Simulation summary

* Hf2IrSi2 (P4/mbm): hybrid DFT (HSE06) (remark: doubtful: it includes the strain energy of another functional's geometry) formation enthalpy -1.13 eV per atom
* IrCu2 (P-3m1), (0001) surface plane, slab thickness = 18.8 Å: DFT (r2SCAN) mean nearest-neighbour (NN) spacing 2.573 angstrom, film thickness t from the outermost nuclear positions 16.89 angstrom, min. internuclear distance 2.505 angstrom
* HfTaN2 (P-3m1), (10-10) surface plane, slab thickness = 10.3 Å: DFT (LDA) workfunction 3.42 eV
* Ba3Fe2PbO9 (P-3m1): hybrid DFT (HSE06) electronic density of states near the Fermi level (within about 0.4 eV) 0.079 states/eV per atom, spin polarisation near the Fermi level 94.81 %, maximum local spin moment 3.692 μB